Q: What does r²SCAN give for Ca2YSbO6 (#7) (remark: signs depend on the cell's orientation)?
A: The piezoelectric stress coefficient (e11) is 0.09 C/m², the piezoelectric stress coefficient (e12) is 0.24 C/m², the piezoelectric stress coefficient (e13) is 0.10 C/m², the piezoelectric stress coefficient (e15) is 0.40 C/m², the piezoelectric stress coefficient (e24) is -0.24 C/m² and the piezoelectric stress coefficient (e26) is 0.05 C/m².

Q: What does r²SCAN give for stannum indium sulfide (#160) (remark: signs depend on the cell's orientation)?
A: The piezoelectric stress coefficient (e15) is -0.08 C/m², the piezoelectric stress coefficient (e22) is 0.05 C/m², the piezoelectric stress coefficient (e31) is -0.13 C/m² and the piezoelectric stress coefficient (e33) is 0.20 C/m².

Q: What does r²SCAN give for Cu2InAlSe2S2 (C2) (remark: signs depend on the cell's orientation)?
A: The piezoelectric stress coefficient (e14) is 0.01 C/m², the piezoelectric stress coefficient (e16) is -0.13 C/m², the piezoelectric stress coefficient (e21) is -0.20 C/m², the piezoelectric stress coefficient (e22) is 0.00 C/m², the piezoelectric stress coefficient (e23) is 0.19 C/m² and the piezoelectric stress coefficient (e25) is 0.01 C/m².

Q: What does r²SCAN give for La2BiO5 (#5) (remark: signs depend on the cell's orientation)?
A: The piezoelectric stress coefficient (e14) is -0.08 C/m², the piezoelectric stress coefficient (e16) is -0.24 C/m², the piezoelectric stress coefficient (e21) is 0.21 C/m², the piezoelectric stress coefficient (e22) is -0.60 C/m², the piezoelectric stress coefficient (e23) is 0.22 C/m² and the piezoelectric stress coefficient (e25) is -0.02 C/m².